DFT results

thermal ALD of Rh on Rh(111) from Rh(C2H4)2Cp, then CH3CH2I, then H2, doses: 10 Pa for 2 s then 100 Pa for 10 s then 100 Pa for 10 s, with 5 s purges; a mean-field microkinetic model on r2SCAN+rVV10//rev-vdW-DF2 (worse than guessing on published processes) (remark: this model missed its lab check; the model has no sink for the precursor's carbon, so any that stays limits growth; the slab's lower magnetic state isn't used; self-limited growth); net Rh growth per cycle (300 °C) 2.0 atoms/nm²; net Rh growth per cycle (400 °C) 2.1 atoms/nm²